compound	symmetry	method	remark	E_mix (ref. TaPO5 and VPO5, both P4/nmm) [meV atom⁻¹]
TaVP2O10	P4mm	optB88-vdW	doubtful: the cell and its end members may not have kept one structure	15.09